## perovskite BaZrO$_3$ with 1 Y and 1 Ta both substituting for Zr per 8 formula units, lowest-energy ordering found, zero-stress cell, space group P4/m, pseudocubic lattice parameters a ≤ b ≤ c, single domain at 0 K under fixed strain
PBEsol results
remark: not checked against measurements
b-axis large-signal dielectric constant κ for a ±1 MV/cm field swing: 73.3
induced polarization ΔP along b at E = 1 MV/cm: 6.40 μC cm⁻²
stored energy density U under an electric field of 1 MV/cm along b: 3.01 J/cm³

## surface step SiH$_4$* + I* → SiH$_3$* + HI* on the Si-terminated TaSi$_2$(10$\bar{1}$2) surface carrying 6.5 preadsorbed I per nm², slab cell with a surface area of 1.53 nm²
rev-vdW-DF2 results
remark: the barrier may be far too high, as the path may not begin at the reactant's lowest pose; the surface itself rearranges; the search may have missed a lower arrangement of the layer
breaking Si-H bond distance at the TS: 1.77 Å
length of the forming H-I bond in the transition state: 2.09 Å
magnitude of the imaginary frequency at the transition state in the rigid-slab approximation: 798 cm⁻¹
q$_{ads}$(TS), net Bader charge: -0.65 e
ZPE correction to the forward barrier: -0.06 eV

## HfZrO$_4$ in Pc, substitutional yttrium impurity at the zirconium site, polar orthorhombic phase, Hf and Zr in alternate (001) planes, charge +1, spin 1, about C1 symmetry, nucleus: O with 2 Hf at 2.08 to 2.13 Å, 1 Zr at 2.20 Å and 1 Y at 3.04 Å, 4.61 Å from the atom with the most spin
r2SCAN on HSE06 geometries results
remark: a lower, rearranged state exists
electric quadrupole interaction constant eQV_zz/h of O-17: 0.72 MHz
integrated spin magnetization in the atom's Voronoi volume: 0.064 electrons

## a 6-atom Cu cluster on bare Si(100), with buckled dimers (p(2×2)), lowest form found, unreacted with the surface
rev-vdW-DF2 results
remark: the same calculation in r2SCAN+rVV10 missed its lab check; may include a change of the surface itself; an atom lies within the surface; includes the cost of raising sunken adatoms to the surface; the intact adatom is only metastable; rests on an intact structure that is metastable against reacting with the surface
energy to remove one atom from the cluster as an isolated adatom: 0.71 eV

## interstitial H atom near the interface of SiO$_2$ with GaN(1$\bar{1}$00), 0.1 Å deep in the amorphous SiO$_2$ measured from interface #1, number of bonds: 1 to O for charge +1 e, 1 to Si for charge -1 e
TASK results
remark: one site in one model; a metastable level in HSE06; the H stays a proton, with its electrons on the stack's own atoms; the same calculation in HSE06 missed its lab check
(0/-1) charge transition level above the VBM of GaN: 1.92 eV

## Si/TaC(100) (single adatom, bare surface)
rev-vdW-DF2 results
remark: the same calculation in r2SCAN+rVV10 missed its lab check on barriers
hopping barrier along the easiest diffusion direction: 0.616 eV

## O vacancy holding one H in amorphous In-Si oxide (In:Si = 14:1), two H–In bonds (1.81 Å, 1.99 Å), first O neighbour of H at 2.68 Å, defect in the +1 charge state
r²SCAN results
remark: a learned potential made the glass; this method's wavenumbers just missed their lab check
largest harmonic wavenumber of the hydrogen vibrations: 1579 cm⁻¹
Bader charge of H: -0.43 e

## the reaction 5 MoOCl4(g) + 26 SiH2I2(g) → Mo5Si3(s) + 5 SiCl4(g) + 13 SiI4(g) + 5 SiO(g) + 26 H2(g)
optB88-vdW//rev-vdW-DF2 results
remark: this method missed its lab check, putting depositions too far uphill
electronic energy change of the reaction, ΔE: -7.46 eV
reaction free energy ΔG(T = 200 °C, p$_i$ = 1 bar for each gas): -15.75 eV
reaction free energy ΔG(T = 300 °C, p$_i$ = 1 bar for each gas): -17.27 eV
reaction free energy ΔG(T = 400 °C, p$_i$ = 1 bar for each gas): -18.83 eV

## O-site vacancy in 1:3 In:Zn amorphous oxide (cation atomic ratio), average over sites
HISS results
remark: a learned potential made the glass; not checked against measurements; leaves out sites that trap nothing, so probably too deep for the whole film; some of its traps are shallow in r2SCAN, and may ionise in a larger cell
transition level ε(+2/0) measured down from the CBM: -0.07 eV
depth of the ε(+2/0) transition level below the CBM, after any downhill hop at each charge: -0.19 eV

## unsupported 6-cation-layer (001) slab cleaved from ferroelectric o-Hf$_{0.5}$Zr$_{0.5}$O$_2$ (Pca21), polarization parallel to c, Hf and Zr on alternate planes, 1×2 cell, 2 × (OH⁻ added at the polarization's positive face, H⁺ added at its negative face), 2 Sc substituting Hf and 1 O vacancy per 53 Å² cell, dopants in the outermost cation layer at the polarization's positive face
LDA on r2SCAN+rVV10 geometries results
remark: not checked against measurements; includes a lasting rearrangement of the host; sensitive to the arrangement of H
Δ[E$_{vac}$(+P face) − E$_{vac}$(−P face)] on doping: 0.28 eV

## bare Ru(0001), one impact of a neutral 5 eV H atom, incident along the normal, on a line that passes 0.77 Å from Ru at the top and 1.30 Å from Ru 2.0 Å below the top, slab at 0 K, at the moment of the greatest force on the projectile
r2SCAN molecular dynamics results
remark: one trajectory, not a mean; leaves out the loss to the electrons, which may be larger
force on the incident particle: 24.9 eV/Å
r$_{NN}$(projectile–Ru): 1.11 Å
projectile depth below the topmost host atom (negative if above): -0.75 Å
projectile kinetic energy E$_k$: 2.93 eV

## 5-fold site of α-AlF$_3$(01$\bar{1}$2), ligand transfer F* + Zn(CH3)2 → CH3* + ZnF(CH3), which hands CH3 to a top Al atom (originally bonded to 5 F), 1.92 nm² slab cell
rev-vdW-DF2//r2SCAN+rVV10 results
remark: r2SCAN+rVV10 missed its lab check on barriers; no saddle was found
energy barrier from the adsorbed state: 2.45 eV

## amorphous SiO$_2$ with 4.1 × 10¹⁴ F atoms/cm², etch step (*O)2SiF2 + COF2(g) → (*O)SiF3 + *OCOF (COF2 breaking the Si-O back bond; once the site has reacted with 1 HF), central Si with r(Si–F) = 1.56, 1.57 Å and r(Si–O) = 1.60, 1.60 Å before reaction, scissile bond 1.60 Å, A$_{cell}$ = 1.45 nm²
transition-state theory on HSE06-D3(BJ)//r2SCAN+rVV10 with a ωB97M-V cluster correction results
remark: r2SCAN+rVV10 missed its lab check on barriers; one patch of a glass that a learned potential made; one site of one small amorphous model; the surface is metastable, as it has a lower form
log10 of the elementary-step rate per free surface site in s⁻¹ from the gas at p = 1 Torr and T = 25 °C: -29.2
log10 of the elementary-step rate per free surface site in s⁻¹ from the gas at p = 1 Torr and T = 250 °C: -16.5
log10 of the elementary-step rate per free surface site in s⁻¹ from the gas at p = 1 Torr and T = 600 °C: -9.5
log10 of the forward rate constant (s⁻¹) at 25 °C, starting from the adsorbed reactant: -23.5
log10 of the forward rate constant (s⁻¹) at 250 °C, starting from the adsorbed reactant: -8.7
log10 of the forward rate constant (s⁻¹) at 600 °C, starting from the adsorbed reactant: -0.8

## 4H-SiC in P6$_3$mc, complex of a substitutional boron impurity at the silicon site and a fluorine interstitial, 4H polytype, charge -1, spin 1/2, on the quasi-cubic site of Si, about C1 symmetry, nucleus: F with 1 B at 1.39 Å, part of the defect, 1.9 Å from the atom with the most spin
DD-PBE0 on HSE06 geometries results
remark: this charge is never the stable one
a$_{iso}$(¹⁹F): 1199 MHz
¹⁹F axial hyperfine parameter (A∥ − a$_{iso}$)/2: 124 MHz
integrated spin magnetization in the atom's Voronoi volume: 0.078 electrons

## hydroxylated monoclinic HfO$_2$($\bar{1}$11) with terminal and bridging OH densities of 2.3 and 2.3 nm⁻² respectively, band of the bend of OH bonded to two Hf (the higher in wavenumber of 2 such; 2 modes per cell) at the reacting site before the step O-H* + MoOCl4 → O-MoOCl3* + HCl, 1.3 nm² per periodic cell
PBEsol results
remark: such values missed their lab check in r2SCAN+rVV10; other bonds also changed, which the equation doesn't show
intensity-weighted centroid of the harmonic frequencies: 1139 cm⁻¹

## H$_3$PO$_4$-mediated Zn–S bond scission in the ZnS model cluster Zn(OH)(H$_2$O)$_2$-SH in water, 1 M etchant, 3 more waters treated explicitly, bond from the metal to the incoming group forms first
ωB97M-V/SMD//B3LYP-D4 results
remark: this method missed its lab check; includes the metal's uptake of water; the metal may hold too few waters
E$_{elec}$(RC) rel. to isolated reactants: -123.2 kJ mol⁻¹
TS1 electronic energy relative to the free reactants (Zn-O bond forms): -113.3 kJ mol⁻¹
ΔE$_{el}$ of the intermediate vs. separated reactants (scissile bond intact, new non-aqua ligand on the metal): -136.0 kJ mol⁻¹
TS2 electronic energy (Zn-S bond breaks, vs. free reactants): -76.5 kJ mol⁻¹
product complex (PC) electronic energy relative to infinitely separated reactants: -85.0 kJ mol⁻¹

## defect complex of C_O and H near the interface of amorphous Al$_2$O$_3$ on amorphous InGa$_3$Zn$_2$O$_8$, 1.8 Å deep in a-InGa$_3$Zn$_2$O$_8$, measured from interface 1
HISS results
remark: one site in one model; one charge is only metastable; the glass itself may hold the carrier; the passivant doesn't stay bonded at the defect; includes a wider rearrangement of the stack; an unsure charge correction; its depth differs with its charge; the same calculation in HSE06 missed its lab check
trap energy E$_T$ − E$_V$ for the +5/+4 transition, with respect to the a-InGa$_3$Zn$_2$O$_8$ valence band: 4.72 eV
trap energy E$_T$ − E$_V$ for the +3/+2 transition, with respect to the a-InGa$_3$Zn$_2$O$_8$ valence band: 4.72 eV

## amorphous Ga-Zn oxide (Ga:Zn = 1:1), metal with a share of the trapped electrons at an O vacancy (charge 0)
HSE06 on r2SCAN geometries results
remark: such values missed their lab check; a learned potential made the glass; some sites include a lasting rearrangement of the glass
average absolute value of e²qQ/h (C_Q) for ⁷¹Ga at 38 such sites occupied by gallium: 23.7 MHz
⁷¹Ga QCC magnitude (C_Q), min. of 38 sites where the metal is Ga: 12.3 MHz
largest absolute ⁷¹Ga NQCC (C_Q) across 38 sites where that atom is Ga: 55.8 MHz
⁷¹Ga NMR C_Q magnitude spread (1σ, 38 sites where that atom is Ga): 9.0 MHz

## the reaction Cu(P(CH3)3)(acac)* → Cu(P(CH3)3)* + acac* on Al-terminated θ-CuAl2(001) precovered with 10.9 Al per nm², 1.83 nm² cell, acac: acetylacetonate
RPBE//rev-vdW-DF2 results
remark: the saddle has no imaginary mode on a rigid slab; an earlier saddle may be higher; it binds differently on the clean surface; the clean surface's cell may differ in width; the clean surface's value is doubtful
change in transition-state energy from the clean surface, with both energies relative to the gas: 0.62 eV

## Si2H6 adsorbed on Ir(111) precovered with 1.9 hfac per nm², 1.61 nm² cell, hfac: hexafluoroacetylacetonate
r2SCAN+rVV10//rev-vdW-DF2 results
remark: the same calculation in rev-vdW-DF2 missed its lab check on clean surfaces; an adsorbed state may be short-lived; only a state on top of the layer, and a chemisorbed one may have been missed; it may split as it lands
adsorption energy ΔE$_{ads}$ (exothermic negative): -0.38 eV

## bare θ-TaN(0001), ending in Ta, ordered monolayer of the phosphonic acid C12H27O3P (R-PO(OH)2 → RPO3H* + ½ H2, R = dodecyl)
rev-vdW-DF2 results
remark: not checked against measurements; the uncoated surface has a lower, rebuilt form; a small difference, which magnifies errors; at one density or more, a head's P has sunk onto the metal, so it's no plain phosphonate; at one density or more, a packing with broken molecules is lower, so the layer may not last; at one density or more, a proton has passed between the heads, so the equation gives their average form
differential reaction energy per molecule from 3.84 to 4.48 molecules/nm² (negative = favorable): -3.0 eV

## gaseous Ti(NH3), name: amminetitanium
binary-encounter-Bethe (BEB) theory on G0W0 levels//ωB97X-D3(BJ) results
remark: not checked against measurements
σ$_{ion}$ (total, electron impact, 50 eV): 10.2 Å²
σ$_{ion}$ (total, electron impact, 70 eV): 9.90 Å²
σ$_{ion}$ (total, electron impact, 100 eV): 9.16 Å²
σ$_{ion}$ (total, electron impact, 200 eV): 6.96 Å²
σ$_{ion}$ (total, electron impact, 500 eV): 4.03 Å²
σ$_{ion}$ (total, electron impact, 1000 eV): 2.43 Å²

## reaction WO2Cl2* + Si* → WO2Cl* + SiCl* on Si-terminated tetragonal WSi2(112) precovered with 12.9 O per nm², slab cell with a surface area of 1.24 nm²
harmonic transition-state theory on RPBE//rev-vdW-DF2 results
remark: the surface itself rearranges; the layer rearranges into a higher form than its reference, and a lower one may exist; an adsorbed state may be short-lived; the barrier may be far too high, as the path may not begin at the reactant's lowest pose; may include a further rebuilding of the surface; only an estimate, as no saddle converged
base-10 logarithm of the per-site reverse rate constant in s⁻¹ at 300 °C and unit coverages: -19.7

## amorphous In-Zn oxide (In:Zn = 1:5), H atom (neighbours Zn at 1.69 Å (which has 3 O), Zn at 1.72 Å (3 O); nearest O at 2.46 and 2.69 Å; H at 1.53 Å) at two interstitial H from a split H2 (charge 0; as one H on metal and a hydroxyl; the metals nearest to either H are Zn at 1.7 Å, Zn at 1.7 Å, Zn at 2.3 Å, Zn at 2.4 Å and Zn at 2.6 Å)
LAK on r2SCAN geometries results
remark: such values missed their lab check, which had only other elements; a learned potential made the glass; the sign means little, as η is near 1
²H QCC (C_Q): -0.047 MHz
quadrupole asymmetry parameter η: 0.94

## elementary step Al(CH$_3$)$_3$* → Al(CH$_3$)$_2$* + CH$_3$* over Mo(110) in the presence of 2.9 preadsorbed (CH$_3$)$_3$CN species per nm², slab cell with a surface area of 1.75 nm²
harmonic transition-state theory on optB88-vdW//rev-vdW-DF2 results
remark: the same calculation in rev-vdW-DF2 missed its lab check on clean surfaces' barriers; any barrier to entering the layer is left out; may be too fast, as any rise to the separated fragments isn't counted
log10 of the reactive sticking probability at 300 °C, assuming no blocking by the layer: -2.8

## SiHF$_2$CH$_3$ + HF → SiHF$_3$ + CH$_4$ (gas-phase protonolysis)
transition-state theory with Eckart tunneling on CCSD(T)//ωB97X-D3(BJ) results
remark: the same calculation in ωB97M-V missed its lab check on rates
common logarithm of the high-pressure limiting rate coefficient in cm³ molecule⁻¹ s⁻¹ at 100 °C: -33.8
common logarithm of the high-pressure limiting rate coefficient in cm³ molecule⁻¹ s⁻¹ at 200 °C: -29.6
common logarithm of the high-pressure limiting rate coefficient in cm³ molecule⁻¹ s⁻¹ at 300 °C: -26.7
common logarithm of the high-pressure limiting rate coefficient in cm³ molecule⁻¹ s⁻¹ at 400 °C: -24.7

## polar orthorhombic (Pca21) ZrO2, (101) film at -2% biaxial strain, uniform polarization reversal through the tetragonal structure
HSE06 on r2SCAN+rVV10 geometries results
calculated VBM–CBM gap (at the transition state): 5.96 eV

## 2×1-reconstructed Ge(001), otherwise H-terminated, reaction SiCl3* + H* → SiCl2* + HCl(g) (elimination from an adsorbed fragment; the group's Cl leaves with the other site's H, and its Si atom bonds to that site) at neighbouring atoms of two dimers in one row (Ge-SiCl3 and Ge-H), in-plane supercell area 2.56 nm²
transition-state theory on HSE06-D3(BJ)//r2SCAN+rVV10 with a ωB97M-V cluster correction results
remark: not checked against measurements
log10(k/s⁻¹) at 300 °C: -14.4
log10(k/s⁻¹) at 400 °C: -10.2
log10(k/s⁻¹) at 500 °C: -7.1

## amorphous SiO2 between TiN(001) electrodes with 1.7 more O per nm², O vacancy (3.9 Å into the amorphous SiO2 from the electrode's outer plane; nearest its centre are Si at 1.4 Å, Si at 1.5 Å and O at 2.2 Å) in a stack
PBEsol on r2SCAN geometries results
remark: atoms' shifts narrowly missed their lab check; one small model of the interface
change in initial-state Si 2p binding energy caused by the defect at one atom 1.4 Å from its centre: -0.11 eV
change in initial-state Si 2p binding energy caused by the defect at one atom 1.5 Å from its centre: -0.12 eV
change in initial-state O 1s binding energy caused by the defect at one atom 2.2 Å from its centre: 0.07 eV
change in initial-state O 1s binding energy caused by the defect at one atom 2.5 Å from its centre: -0.06 eV
mean defect-induced chemical shift of the oxygen 1s binding energy (initial state, 2 atoms, lower-valued of 2 environments at 2.6 Å from the defect centre): -0.08 eV
defect-induced O 1s core-level binding energy shift (initial-state approximation, single atom at 2.6 Å from the defect centre, higher-valued of 2 groups there): 0.02 eV

## β-Ga$_2$O$_3$, complex of a substitutional zinc impurity at the gallium site and a lithium interstitial, charge +2, spin 1, on the Ga site with 4 O at a mean 1.84 Å, about Cs symmetry, nucleus: O with 3 Ga at 1.86 to 1.99 Å, 2.43 Å from the atom with the most spin, mean of 2 alike
PBEsol on HSE06 geometries results
¹⁷O isotropic hyperfine coupling constant: -16.2 MHz
anisotropic ¹⁷O hyperfine coupling constant b (A∥ = a + 2b): -18.4 MHz
electric quadrupole interaction constant eQV_zz/h of O-17: 1.58 MHz
integrated spin magnetization in the atom's Voronoi volume: 0.228 electrons

## nickel interstitial in amorphous HfSiO$_4$, q = -1, E$_F$ = E$_g$/2 above the VBM, average of the lowest-energy sites of all cells
HSE06 on r2SCAN geometries results
remark: not checked against measurements; a learned potential made the glass
E$_{sol}$ (ref. free Ni atom): 0.05 eV

## SiH$_3$CH$_3$* → CH$_3$* + SiH$_3$* step on Si-terminated tetragonal-phase MoSi$_2$(112) at a C$_6$H$_6$ pre-coverage of 1.8 nm⁻², slab cell with a surface area of 1.65 nm²
optB88-vdW//rev-vdW-DF2 results
remark: the same calculation in rev-vdW-DF2 missed its lab check on clean surfaces' barriers; an adsorbed state may be short-lived
activation energy of the reverse reaction from the separately adsorbed products: 2.27 eV